Calculated properties

When an unsupported nanowire of diameter 0.98 nm with its axis along [2-1-10], made of Pd-Al compound Pd2Al3 in P-3m1, No. 164 (20 atoms per repeat, as Al12Pd8, 300 K, current along the wire) is calculated with r2SCAN (remark: not checked against measurements), the G_ball is 8.33 G₀, the Sharvin conductance per unit area is 0.856 ×10¹⁵ S/m², the ratio of ballistic conductance per cross-sectional area to that of the bulk is 1.59 and the electrical conductivity normalized to the bulk value for the same constant relaxation time is 1.27.
We ran PBEsol on rescaled r²SCAN geometries on an unsupported nanowire of diameter 0.64 nm with its axis along [100], made of Ni2Si (dinickel silicide) in Pnma, No. 62 (15 atoms per repeat, as Ni10Si5, 300 K, current along the wire) (remark: not checked against measurements; partly reconstructed from the ideal cut; functionals differ widely on its moments) and found that its G_ball is 2.19 G₀, its Sharvin conductance per unit area is 0.525 ×10¹⁵ S/m², its ratio of ballistic conductance per cross-sectional area to that of the bulk is 0.765 and its electrical conductivity normalized to the bulk value for the same constant relaxation time is 0.373.
When an unsupported nanowire of diameter 0.56 nm with its axis along [110], made of Al-Hf compound Al3Hf in I4/mmm, No. 139 (D022 structure, 8 atoms per repeat, as Al6Hf2, 300 K, current along the wire) is calculated with PBEsol on rescaled r²SCAN geometries (remark: not checked against measurements; partly reconstructed from the ideal cut; functionals differ widely on its moments; another spin state competes), the G_ball is 3.05 G₀, the Sharvin conductance per unit area is 0.967 ×10¹⁵ S/m², the ratio of ballistic conductance per cross-sectional area to that of the bulk is 2.09 and the electrical conductivity normalized to the bulk value for the same constant relaxation time is 1.85.
We ran RPBE on rescaled r²SCAN geometries on an unsupported nanowire of diameter 1.52 nm with its axis along [100], made of Sc-Al compound ScAl in Pm-3m, No. 221 (32 atoms per repeat, as Al16Sc16, 300 K, current along the wire) (remark: not checked against measurements) and found that its G_ball is 7.81 G₀, its Sharvin conductance per unit area is 0.325 ×10¹⁵ S/m², its ratio of ballistic conductance per cross-sectional area to that of the bulk is 0.857, its electrical conductivity normalized to the bulk value for the same constant relaxation time is 0.544 and its ratio of majority-spin to total ballistic conductance is 51 %.
When an unsupported nanowire of diameter 2.29 nm with its axis along [110], made of Ag (silver) in Fm-3m, No. 225 (69 atoms per repeat, 300 K, current along the wire) is calculated with PBEsol on rescaled r²SCAN geometries (remark: not checked against measurements), the conductance in the ballistic limit (Fermi energy shifted by -0.2 eV) is 44.9 G₀, the conductance in the ballistic limit (Fermi energy shifted by -0.1 eV) is 45.8 G₀, the conductance in the ballistic limit (Fermi energy shifted by +0.1 eV) is 47.6 G₀ and the conductance in the ballistic limit (Fermi energy shifted by +0.2 eV) is 47.1 G₀.
When an unsupported nanowire of diameter 1.21 nm with its axis along [110], made of Os-Al compound OsAl in Pm-3m, No. 221 (36 atoms per repeat, as Al18Os18, 300 K, current along the wire) is calculated with RPBE on rescaled r²SCAN geometries (remark: not checked against measurements; functionals differ widely on its moments), the G_ball is 5.24 G₀, the Sharvin conductance per unit area is 0.347 ×10¹⁵ S/m², the ratio of ballistic conductance per cross-sectional area to that of the bulk is 0.260, the electrical conductivity normalized to the bulk value for the same constant relaxation time is 0.0785 and the ratio of majority-spin to total ballistic conductance is 47 %.
We ran r2SCAN on an unsupported nanowire of diameter 0.6 nm with its axis along [110], made of TaC (tantalum carbide) in Fm-3m, No. 225 (8 atoms per repeat, as Ta4C4, 300 K, current along the wire) (remark: not checked against measurements; magnetic here, unlike the bulk, perhaps spuriously) and found that its G_ball is 0.921 G₀, its Sharvin conductance per unit area is 0.253 ×10¹⁵ S/m², its ratio of ballistic conductance per cross-sectional area to that of the bulk is 0.235, its electrical conductivity normalized to the bulk value for the same constant relaxation time is 0.140 and its relative contribution of the higher-conductance spin channel to the ballistic conductance is 50 %.
When a free-standing 0.46 nm diameter [100] nanowire of Nb in Im-3m (3 atoms per repeat, 300 K, current along the wire) is calculated with PBEsol on rescaled r²SCAN geometries (remark: not checked against measurements; functionals differ widely on its moments), the conductance in the ballistic limit (Fermi energy shifted by -0.2 eV) is 3.95 G₀, the conductance in the ballistic limit (Fermi energy shifted by -0.1 eV) is 3.99 G₀, the conductance in the ballistic limit (Fermi energy shifted by +0.1 eV) is 2.93 G₀ and the conductance in the ballistic limit (Fermi energy shifted by +0.2 eV) is 2.38 G₀.
When an unsupported nanowire of diameter 0.43 nm with its axis along [0001], made of Cu-Al compound Cu2Al3 in P-3m1, No. 164 (5 atoms per repeat, as Al3Cu2, 300 K, current along the wire) is calculated with r2SCAN (remark: not checked against measurements), the conductance in the ballistic limit (Fermi energy shifted by -0.2 eV) is 1.00 G₀, the conductance in the ballistic limit (Fermi energy shifted by -0.1 eV) is 1.60 G₀, the conductance in the ballistic limit (Fermi energy shifted by +0.1 eV) is 1.99 G₀ and the conductance in the ballistic limit (Fermi energy shifted by +0.2 eV) is 1.68 G₀.
We ran RPBE on rescaled r²SCAN geometries on an unsupported nanowire of diameter 1.18 nm with its axis along [2-1-10], made of Pt-Al compound Pt2Al3 in P-3m1, No. 164 (29 atoms per repeat, as Al17Pt12, 300 K, current along the wire) (remark: not checked against measurements; partly reconstructed from the ideal cut) and found that its G_ball is 5.65 G₀, its Sharvin conductance per unit area is 0.389 ×10¹⁵ S/m², its ratio of ballistic conductance per cross-sectional area to that of the bulk is 0.821 and its electrical conductivity normalized to the bulk value for the same constant relaxation time is 0.380.
We ran RPBE on rescaled r²SCAN geometries on an unsupported nanowire of diameter 0.95 nm with its axis along [110], made of Al-Sc compound Al2Sc in Fd-3m, No. 227 (21 atoms per repeat, as Al14Sc7, 300 K, current along the wire) (remark: not checked against measurements) and found that its G_ball is 2.80 G₀, its Sharvin conductance per unit area is 0.300 ×10¹⁵ S/m², its ratio of ballistic conductance per cross-sectional area to that of the bulk is 0.563, its electrical conductivity normalized to the bulk value for the same constant relaxation time is 0.247 and its ratio of majority-spin to total ballistic conductance is 57 %.
When a free-standing 1.17 nm diameter [100] nanowire of PtSi in Pnma (40 atoms per repeat, as Pt20Si20, 300 K, current along the wire) is calculated with RPBE on rescaled r²SCAN geometries (remark: not checked against measurements; partly reconstructed from the ideal cut), the G_ball is 4.81 G₀, the Sharvin conductance per unit area is 0.339 ×10¹⁵ S/m², the ratio of ballistic conductance per cross-sectional area to that of the bulk is 0.782 and the electrical conductivity normalized to the bulk value for the same constant relaxation time is 0.344.
We ran RPBE on rescaled r²SCAN geometries on an unsupported nanowire of diameter 1.18 nm with its axis along [111], made of Pt-Al compound PtAl in P213, No. 198 (64 atoms per repeat, as Al32Pt32, 300 K, current along the wire) (remark: not checked against measurements) and found that its conductance in the ballistic limit (Fermi energy shifted by -0.1 eV) is 3.39 G₀.
When a free-standing 0.58 nm diameter [2-1-10] nanowire of Ta2N in P-3m1 (6 atoms per repeat, as Ta4N2, 300 K, current along the wire) is calculated with r2SCAN (remark: not checked against measurements; magnetic here, unlike the bulk, perhaps spuriously), the G_ball is 4.00 G₀, the Sharvin conductance per unit area is 1.19 ×10¹⁵ S/m², the ratio of ballistic conductance per cross-sectional area to that of the bulk is 1.69, the electrical conductivity normalized to the bulk value for the same constant relaxation time is 1.81 and the ratio of majority-spin to total ballistic conductance is 62 %.
When a free-standing 0.56 nm diameter [111] nanowire of OsSi in Pm-3m (10 atoms per repeat, as Os5Si5, 300 K, current along the wire) is calculated with PBEsol on rescaled r²SCAN geometries (remark: not checked against measurements; partly reconstructed from the ideal cut; its moments gain little, and may vanish with more k-points), the conductance in the ballistic limit (Fermi energy shifted by -0.2 eV) is 3.33 G₀, the conductance in the ballistic limit (Fermi energy shifted by -0.1 eV) is 2.61 G₀, the conductance in the ballistic limit (Fermi energy shifted by +0.1 eV) is 2.13 G₀ and the conductance in the ballistic limit (Fermi energy shifted by +0.2 eV) is 2.45 G₀.
We ran r2SCAN on an unsupported nanowire of diameter 1.15 nm with its axis along [2-1-10], made of Ni-Al compound Ni2Al3 in P-3m1, No. 164 (31 atoms per repeat, as Al19Ni12, 300 K, current along the wire) (remark: not checked against measurements) and found that its conductance in the ballistic limit (Fermi energy shifted by -0.2 eV) is 7.11 G₀, its conductance in the ballistic limit (Fermi energy shifted by -0.1 eV) is 6.19 G₀, its conductance in the ballistic limit (Fermi energy shifted by +0.1 eV) is 6.65 G₀ and its conductance in the ballistic limit (Fermi energy shifted by +0.2 eV) is 6.51 G₀.